Calculated properties

Calculations on YHg2 (P6/mmm) with HSE06 yield a near-Fermi-level density of states (DOS, window half-width ≈ 0.2 eV) of 0.555 states/eV per atom and a mean carrier speed at the Fermi energy of 6.405 10⁵ m/s.
Calculations on trigonal Ba2SrAs2 (P-3m1) with PET-MAD-S 1.6 (machine-learned potential) yield a lowest zone-center optical phonon frequency (negative if imaginary) of 71.89 1/cm.
With PET-OMat-S (machine-learned potential), we obtain for tetragonal Ir4Ga3Ge (P4/mmm) an average volume per atom of 14.5 Å^3/atom.
With HSE06, we obtain for AuAg3 (I4/mmm) (-3% biaxial strain in the (001) plane, other dimensions held) a near-Fermi-level density of states (DOS, window half-width ≈ 0.2 eV) of 0.214 states/eV per atom, a mean carrier speed at the Fermi energy of 15.40 10⁵ m/s, a ΔE vs. the undeformed cell of 23.86 meV/atom and an average of the two in-plane principal stresses (tension taken as positive) of -7.896 GPa.
With PBEsol, we obtain for beta-CsSiH3 an E_form of -0.17 eV per atom.
With MACE-MPA-0 (machine-learned potential), we obtain for rhombohedral BeZnSe2 (R3m) (+3% [0001] uniaxial strain) a ΔE vs. the undeformed cell of 6.543 meV/atom and a uniaxial stress (tension positive) of 3.362 GPa.
With optB88-vdW, we obtain for rhombohedral Rb3WO3F3 (R3) an average volume per atom of 19.0 Å^3/atom.
Calculations on CoMn (P4/mmm) with LDA yield a near-Fermi-level density of states (DOS, window half-width ≈ 0.4 eV) of 1.781 states/eV per atom, a spin polarization P close to the Fermi level of -12.50 % and a maximum site-projected spin moment of 2.141 μ_B.
Calculations on orthorhombic KRb3Cl4F4 (Amm2) (sheared by +3.6% between the [001] and [100] axes) with PBEsol yield a lowest zone-center optical phonon frequency (negative if imaginary) of 48.17 1/cm.
Calculations on K2ZnZrS4 (P2/m) with r2SCAN yield an electron effective mass of 0.57 m0.
Calculations on trigonal TlSnGaF6 (P3) with rVV10 (remark: doubtful) yield a hole conductivity effective mass (directional harmonic mean) of 3.325 m0.
Calculations on monoclinic BaAs2 (C2/c) with AM05 yield an E_form of -0.79 eV per atom.
Calculations on monoclinic V2S5 (vanadium pentasulfide) (P21/m) (biaxial ε_∥ = +0.5%, (001) plane) with r2SCAN+D3(BJ) (remark: without LO-TO splitting) yield a highest optical phonon frequency at Γ of 560 1/cm.
Calculations on monoclinic Ga3AlSeTe3S2 (Cm) with BEEF-vdW (remark: doubtful: it includes the strain energy of another functional's geometry) yield an energy relative to the composition-weighted average of Ga3AlSeTe5 and Ga3AlSeS5 in their Cm forms of 54.79 meV/atom.
Calculations on TeOBr2I2 (C2/m) (on the lattice of WOBr2I2) with rVV10 yield a near-Fermi-level density of states (DOS, window half-width ≈ 0.2 eV) of 0.991 states/eV per atom.
Calculations on tetragonal Sr2RuAgN (P4/mmm) with mBEEF yield an E_form of -0.40 eV per atom.
Calculations on tetragonal ZrSi4C5 (I-4) with GFN1-xTB (tight binding) (remark: without LO-TO splitting) yield a highest optical phonon frequency at Γ of 717 1/cm.
With TASK, we obtain for trigonal Mg5ZnTe6 (P31m) a hole conductivity effective mass (directional harmonic mean) of 0.549 m0.
With r2SCAN+rVV10, we obtain for monoclinic BiSbSeTe2 (P2/m) (+0.75% [010] uniaxial strain) a ΔE vs. the undeformed cell of 0.347 meV/atom and a uniaxial stress (tension positive) of 0.457 GPa.
Calculations on KNO3 (R3m) with GW (G₀W₀@PBEsol) yield a calculated lowest direct bandgap of 7.051 eV.
Calculations on tetragonal K2MgGeSe4 (I-42m) (biaxial ε_∥ = +2.4%, (110) plane) with r2SCAN+D3(BJ) yield an average ε_∞ of 4.603 and a zero-frequency electronic refractive index (directional average) of 2.145.
Calculations on monoclinic Ga2In2Te5Se (Cm) with r2SCAN+D3(BJ) (remark: without LO-TO splitting) yield a highest optical phonon frequency at Γ of 249 1/cm.
With r2SCAN, we obtain for trigonal SrLaAu2Sb2 (P-3m1) a theoretical density of 8.605 g/cc, an average nearest-neighbor distance of 2.936 Å, an a-axis length of 4.664 Å, a c-axis length of 8.850 Å and a ⟨d_NN⟩ (Au site, 3-fold coordination) of 2.719 Å.
Calculations on tetragonal YZnGa5 (P4/mmm) with SevenNet-0 (machine-learned potential) yield an E_form of -0.31 eV per atom.
With PBEsol, we obtain for Ga6PSb5 (P3m1) an E_form of -0.11 eV per atom.
Calculations on tetragonal TiIr2Cu (I4/mmm) with TM yield a near-Fermi-level density of states (DOS, window half-width ≈ 0.2 eV) of 0.865 states/eV per atom and a mean carrier speed at the Fermi energy of 3.635 10⁵ m/s.
Calculations on orthorhombic BaCaNb2B8 (Immm) with PBEsol yield a near-Fermi-level density of states (DOS, window half-width ≈ 0.4 eV) of 0.271 states/eV per atom.
Calculations on tetragonal PdCuZn2 (P4/mmm) with HSE03 yield a near-Fermi-level density of states (DOS, window half-width ≈ 0.2 eV) of 0.279 states/eV per atom and a mean carrier speed at the Fermi energy of 9.728 10⁵ m/s.
Calculations on Y2In2GaN5 (R-3m) (-0.75% biaxial strain in the (10-10) plane) with PBEsol yield an average volume per atom of 12.5 Å^3/atom.
With BEEF-vdW, we obtain for triclinic FeC2N2S2 (P-1) an E_form of 0.12 eV per atom.
With PBEsol, we obtain for cubic titanium dioxide (Fm-3m) an E_form of -2.91 eV per atom. Experimentally, TiO2 (rutile, P42/mnm) has a formation enthalpy of -944 kJ/mol (298 K).
With vdW-DF3-opt2, we obtain for tetragonal Hf2PdSb3 (P-4m2) a near-Fermi-level density of states (DOS, window half-width ≈ 0.2 eV) of 0.535 states/eV per atom.